Calculated properties

According to PBE+D3(BJ), trigonal WMoSe<sub>2</sub>Te<sub>2</sub> (P3m1) has a hole mass (harmonic mean over directions) of 1.032 m_e.
According to DFT-LDA, orthorhombic Pb<sub>3</sub>Se<sub>2</sub>Te (Immm) has a hole mass (harmonic mean over directions) of 0.120 m_e.
At the PBE+D3+SOC level, Ga3Al2N5 (Imm2) (remark: doubtful) shows a hole mass (harmonic mean over directions) of 0.538 m_e.
According to r2SCAN meta-GGA, monoclinic Li<sub>7</sub>NbAs<sub>4</sub> (C2/c) (remark: doubtful) has a hole mass (harmonic mean over directions) of 1.285 m_e.
According to r2SCAN meta-GGA, trigonal ZrSi<sub>3</sub>C<sub>4</sub> (P3m1) has a hole mass (harmonic mean over directions) of 0.259 m_e.
According to DFT (PBEsol), orthorhombic SrSc<sub>2</sub>TiO<sub>6</sub> (Pmc2<sub>1</sub>) (remark: doubtful) has a hole mass (harmonic mean over directions) of 2.090 m_e.
According to mBJ, tetragonal SrTi<sub>2</sub>GeO<sub>6</sub> (P4/mmm) (remark: doubtful) has a hole mass (harmonic mean over directions) of 1.367 m_e.
According to optB88-vdW+U, tetragonal Ba<sub>2</sub>PbHfO<sub>6</sub> (P4/mmm) (remark: doubtful) has a hole mass (harmonic mean over directions) of 1.211 m_e.
At the DFT (PBE) level, orthorhombic TiWO<sub>5</sub> (Pmn2<sub>1</sub>) shows a hole mass (harmonic mean over directions) of 2.403 m_e.
At the r2SCAN meta-GGA level, rhombohedral Ba<sub>2</sub>SrSeO<sub>6</sub> (R-3) (remark: doubtful) shows a hole mass (harmonic mean over directions) of 1.974 m_e.
According to GLLB-SC, monoclinic SnGe<sub>3</sub>Se<sub>2</sub>S<sub>2</sub> (Pm) (+3% biaxial strain in the (001) plane) has a hole mass (harmonic mean over directions) of 0.682 m_e.
According to r2SCAN meta-GGA, tetragonal SnSi<sub>2</sub>Ge<sub>3</sub> (I-4m2) has a hole mass (harmonic mean over directions) of 0.083 m_e.
According to DFT (PBEsol), monoclinic SiGeP<sub>2</sub>O (P2<sub>1</sub>) has a hole mass (harmonic mean over directions) of 0.648 m_e.
According to optB86b-vdW, rhombohedral SnGeP<sub>2</sub> (R3m) (remark: doubtful) has a hole mass (harmonic mean over directions) of 0.398 m_e.
At the DFT (PBE) level, AuBS2 (I-42d) shows a hole mass (harmonic mean over directions) of 0.665 m_e.
According to PBE+D3(BJ), tetragonal CaCdZn<sub>6</sub>S<sub>8</sub> (P-42m) has a hole mass (harmonic mean over directions) of 0.535 m_e.
According to r2SCAN meta-GGA, orthorhombic Al<sub>5</sub>NP<sub>3</sub>As (Imm2) (remark: doubtful) has a hole mass (harmonic mean over directions) of 0.375 m_e.
According to PBE+D3(BJ), YTaIBr7 (P1) (remark: doubtful) has a hole mass (harmonic mean over directions) of 1.343 m_e.
According to DFT-LDA, cubic Ti<sub>3</sub>SiC<sub>4</sub> (P-43m) has a hole mass (harmonic mean over directions) of 1.196 m_e.
At the DFT (PBEsol) level, trigonal MgCd<sub>5</sub>S<sub>3</sub>Se<sub>3</sub> (P3m1) shows a hole mass (harmonic mean over directions) of 0.274 m_e.
At the DFT (PBEsol) level, tetragonal Ba<sub>6</sub>TiSiO<sub>10</sub> (I-42m) (remark: doubtful) shows a hole mass (harmonic mean over directions) of 1.162 m_e.
At the DFT (PBEsol) level, orthorhombic NaLiGa<sub>2</sub>Se<sub>4</sub> (C222<sub>1</sub>) shows a hole mass (harmonic mean over directions) of 0.589 m_e, a shear modulus (Hill average) of 8.53 GPa, a Young's modulus (Hill average) of 23.05 GPa, a Poisson's ratio (Hill average) of 0.351 and a longitudinal speed of sound in a polycrystal of 3.064 km/s.
At the DFT (PBEsol) level, CuPt-ordered InAlP2 (R3m) shows a hole mass (harmonic mean over directions) of 0.247 m_e.
At the DFT-LDA level, orthorhombic LuTaO<sub>4</sub> (Pmn2<sub>1</sub>) (on the lattice of ScTaO4) (remark: doubtful) shows a hole mass (harmonic mean over directions) of 4.133 m_e.